Calculated properties

r²SCAN predicts that Ti2Ir in Cmcm has a reflectance (450 nm) of 51 %, a reflectance (550 nm) of 58 %, a reflectance (633 nm) of 61 % and a reflectance (650 nm) of 61 %. r2SCAN+rVV10 shifted to the HSE06 gap gives KSmTe2 in R-3m a refractive index at 589 nm (across c) of 2.92 and a refractive index at 589 nm (along c) of 2.59. r²SCAN gives BaSr2LaRh in P4/mmm a site moments (Ba) of 0.09 μB, a site moments (La) of -0.03 μB and a site moments (Rh) of 0.08 μB. r2SCAN+rVV10 predicts that Cs2BaHgBr6 in P21/c has a formation energy of -1.71 eV per atom.